In2Ga2PAs3 (R3m) (+3% biaxial strain in the (10-10) plane, other dimensions held) was studied in r2SCAN, where its frequency of the lowest Γ-point optical mode (negative values denote imaginary frequencies) equals 41.32 cm^-1.
Within PBEsol, ruthenium tungsten oxide (Ru3WO8) (Immm, no. 71) is found to have a frequency of the lowest Γ-point optical mode (negative values denote imaginary frequencies) of -223.1 cm^-1.
MgBi2O6 (P42/mnm) (+2% uniaxial strain along [001]) was studied in PET-OMat-S+D3(BJ) (machine-learned potential), where its frequency of the lowest Γ-point optical mode (negative values denote imaginary frequencies) equals -69.00 cm^-1.
ordered Ca2CdSb0.5As0.5Bi (Cm, no. 8) was studied in r2SCAN, where its frequency of the lowest Γ-point optical mode (negative values denote imaginary frequencies) equals 45.17 cm^-1.
Within MACE-MPA-0 (machine-learned potential), AgGeInSe4 (I-4, no. 82) is found to have a frequency of the lowest Γ-point optical mode (negative values denote imaginary frequencies) of 45.15 cm^-1.
Pt2S2Se4Sn (C2, no. 5) was studied in rVV10, where its frequency of the lowest Γ-point optical mode (negative values denote imaginary frequencies) equals 65.72 cm^-1.
Within r2SCAN, P3Se2TeY6 (C2/m, no. 12) (in the unit cell of Sc6P3TeSe2) is found to have a frequency of the lowest Γ-point optical mode (negative values denote imaginary frequencies) of 96.96 cm^-1.
Within r2SCAN, Ge4Pb3Sn5 (P3m1, no. 156) is found to have a frequency of the lowest Γ-point optical mode (negative values denote imaginary frequencies) of 20.39 cm^-1.
intermetallic WRh (Pmma, no. 51) was studied in PET-OMAD-S (machine-learned potential), where its frequency of the lowest Γ-point optical mode (negative values denote imaginary frequencies) equals 42.75 cm^-1.
beta-GaS (P63/mmc) (+3% uniaxial strain along [11-20]) was studied in optB88-vdW, where its frequency of the lowest Γ-point optical mode (negative values denote imaginary frequencies) equals 28.64 cm^-1.
Within r2SCAN, Mg3Ga2O6 (R3m) is found to have a frequency of the lowest Γ-point optical mode (negative values denote imaginary frequencies) of 65.67 cm^-1, a direction-averaged optical dielectric constant of 3.324, a directionally averaged long-wavelength refractive index of 1.823 and a Δn (n_e − n_o) of -0.059.
Within HSE06, AuAlS2 (P2/c) is found to have a frequency of the lowest Γ-point optical mode (negative values denote imaginary frequencies) of 46.00 cm^-1.
Within HSE06, ZrIn2 (Fddd) is found to have a frequency of the lowest Γ-point optical mode (negative values denote imaginary frequencies) of -56.99 cm^-1.
Within PBEsol, titanium tin oxide (Ti6Sn2O) (Fm-3m, no. 225) is found to have a frequency of the lowest Γ-point optical mode (negative values denote imaginary frequencies) of 94.72 cm^-1.
Na2HgS2 (I4/mmm) was studied in PBEsol, where its frequency of the lowest Γ-point optical mode (negative values denote imaginary frequencies) equals 19.64 cm^-1.
potassium indium bismuth chloride (K2InBiCl6) (R3, no. 146) ([11-20], [0001] shear strain component = +2.25%) was studied in PBEsol, where its frequency of the lowest Γ-point optical mode (negative values denote imaginary frequencies) equals 50.78 cm^-1, its direction-averaged optical dielectric constant equals 3.825 and its directionally averaged long-wavelength refractive index equals 1.956.
Within PBEsol, Cd4Mg3Se2Te5 (R3m) is found to have a frequency of the lowest Γ-point optical mode (negative values denote imaginary frequencies) of 16.62 cm^-1.
Within PBEsol, francium thallium niobium sulfide (FrTl2NbS4) (I-42m, no. 121) (uniaxial strain ∥ [110]: +0.8%) is found to have a frequency of the lowest Γ-point optical mode (negative values denote imaginary frequencies) of 24.45 cm^-1, a direction-averaged optical dielectric constant of 5.837 and a directionally averaged long-wavelength refractive index of 2.416.
h-MgO (P63/mmc) (at 4 GPa) was studied in r2SCAN, where its frequency of the lowest Γ-point optical mode (negative values denote imaginary frequencies) equals 294.5 cm^-1, its mean κ_lat (T = 300 K) equals 95.87 W/m-K, its basal-plane (⊥ c) lattice thermal conductivity at T = 300 K equals 68.83 W/m-K, its c-axis lattice thermal conductivity at 300 K equals 149.9 W/m-K and its mean κ_lat of the monoisotopic crystal at T = 300 K equals 104.9 W/m-K. When MgO (Fm-3m) at ambient pressure is measured, the thermal conductivity is 34.3 W/(m K) (298 K) and the thermal conductivity is 38 W/(m K) (ceramic, 298 K). When MgO (cubic, Fm-3m) at ambient pressure is measured, the thermal conductivity is 36 W/(m K).
Within LDA, intermetallic Hf2MoNi (P4/mmm, no. 123) (in the unit cell of Hf2MoPd) (remark: doubtful: differences from other cells or methods may come from unequal k-meshes, smearings or other settings) is found to have a frequency of the lowest Γ-point optical mode (negative values denote imaginary frequencies) of 67.49 cm^-1.
Within PET-OMat-S (machine-learned potential), intermetallic Rh3Mg2In (P4/mmm, no. 123) is found to have a frequency of the lowest Γ-point optical mode (negative values denote imaginary frequencies) of 94.99 cm^-1.
delafossite ScCuO2 (R-3m) was studied in PBEsol, where its frequency of the lowest Γ-point optical mode (negative values denote imaginary frequencies) equals 133.7 cm^-1, its direction-averaged optical dielectric constant equals 6.119, its directionally averaged long-wavelength refractive index equals 2.474 and its Δn (n_e − n_o) equals -0.166.
beta-AgMgSb (+2.25% biaxial strain in (100), no Poisson relaxation) was studied in PBEsol, where its frequency of the lowest Γ-point optical mode (negative values denote imaginary frequencies) equals 34.20 cm^-1.
titanium vanadium germanide (TiVGe) (P4/nmm, no. 129) was studied in HSE06, where its frequency of the lowest Γ-point optical mode (negative values denote imaginary frequencies) equals 131.4 cm^-1.